monoclinic gallium aluminum oxide Ga<sub>2</sub>Al<sub>3</sub>O<sub>8</sub> (C2/m); SevenNet-0 (machine-learned potential); volume 10 A^3/atom
orthorhombic manganese tungsten boride MnW<sub>3</sub>B<sub>8</sub> (Fmmm); r2SCAN meta-GGA (remark: not the ground state); volume 9 A^3/atom
rhombohedral zinc zirconium nitride ZnZr<sub>2</sub>N (R-3m); DFT-LDA; volume 15 A^3/atom
tetragonal Pb<sub>4</sub>S<sub>2</sub>SeTe (I-4m2); r2SCAN+SOC; volume 29 A^3/atom